First-principles data

When an F atom (bonded to Si of the surface) of reacted NF3 (split into CH3F2N (with CH3 from the slab, with no bond to the surface) and F (on Si)) on α-cristobalite SiO2(101) surface with 2.4 OSi(CH3)3 and 2.4 OH groups per nm² (0.61 nm⁻² coverage) is calculated with r2SCAN on r2SCAN+rVV10 geometries (remark: one of several forms of this termination; other products may be lower), the Q_Bader of F (ground state) is -0.86 e, the atoms-in-molecules (AIM) charge on F with the core vacancy present and its charge counted is -0.02 e and the change in adsorbate Bader electron population from the ground state to the core-hole state (overestimates electron transfer) is 0.16.

We ran r2SCAN on r2SCAN+rVV10 geometries on an F atom (in F6Mo; bonded to Mo; one of 2 alike) of reacted MoF6 (turned into F6MoO (with O from the slab, on Al)) on non-crystalline Al2O3 carrying 7.2 fluorine atoms per nm² of surface (0.90 nm⁻² coverage) (remark: one small patch, and a learned potential made the glass; the surface is metastable, as it has a lower form; other products may be lower; less sure, as electrons probably drifted into a level that the hole pulls down) and found that its atoms-in-molecules (AIM) charge on F with the core vacancy present and its charge counted is 0.06 e and its change in adsorbate Bader electron population from the ground state to the core-hole state (overestimates electron transfer) is 0.26.

We ran r2SCAN on r2SCAN+rVV10 geometries on an F atom (bonded to Hf, and to Hf of the surface; one of 2 alike) of intact adsorbed HfF4 on monoclinic HfO2(-111) hydroxylated to 2.3 bridged and 2.3 terminal OH groups/nm² (0.76 nm⁻² coverage) and found that its Q_Bader of F (ground state) is -0.74 e, its atoms-in-molecules (AIM) charge on F with the core vacancy present and its charge counted is 0.00 e and its change in adsorbate Bader electron population from the ground state to the core-hole state (overestimates electron transfer) is 0.19.

We ran r2SCAN on r2SCAN+rVV10 geometries on an F atom (in a molecule with no bond to the surface; bonded to Cl; F-Cl 1.66 Å) of intact adsorbed ClF3 on Ir(111)-(2×2) with 0.25 ML of O in fcc sites (0.98 nm⁻² coverage) (remark: partly dissociated, with a bond stretched by over 18%; at best metastable, as a reacted form is lower) and found that its Q_Bader of F (ground state) is -0.40 e.

We ran r2SCAN on r2SCAN+rVV10 geometries on an F atom (in F3S; bonded to S; one of 3 alike) of reacted SF6 (split into F3S (on Ru) and 3 × F (on Ru)) on adsorbate-free Ru (0001) facet (0.99 nm⁻² coverage) (remark: other products may be lower) and found that its Q_Bader of F (ground state) is -0.67 e, its atoms-in-molecules (AIM) charge on F with the core vacancy present and its charge counted is 0.01 e and its change in adsorbate Bader electron population from the ground state to the core-hole state (overestimates electron transfer) is 0.79.